DFT results

HfNbB4 in Immm by PBE => electronic density of states near the Fermi level (within about 0.4 eV) 0.241 states/eV per atom
Cr₃Fe₃Ir₂ in P6̄m2, hexagonal by LDA => electronic density of states near the Fermi level (within about 0.4 eV) 1.026 states/eV per atom
Sr₃Zn₄Sb₄ in C2/m, monoclinic by r2SCAN => electronic density of states near the Fermi level (within about 0.4 eV) 0.323 states/eV per atom
NaLi2TlTe3 in P4/mmm by LDA (remark: doubtful) => electronic density of states near the Fermi level (within about 0.4 eV) 0.434 states/eV per atom
Ru₅Pt₃ in Pmm2, orthorhombic, Au_{Pt} (site 3 of 3), 8.33% Au doping by AM05 => electronic density of states near the Fermi level (within about 0.4 eV) 1.189 states/eV per atom
hexagonal Laves phase CaMg₂, neutral V_{Ca}, 36-atom supercell by r2SCAN => electronic density of states near the Fermi level (within about 0.4 eV) 0.610 states/eV per atom
NbP in P63/mmc, O substituting for P, 25% O by LAK => electronic density of states near the Fermi level (within about 0.4 eV) 0.423 states/eV per atom
NbWSSe₃ in P3m1, trigonal, neutral Wᵢ, 24-atom supercell by GFN1-xTB (tight binding) => electronic density of states near the Fermi level (within about 0.4 eV) 0.405 states/eV per atom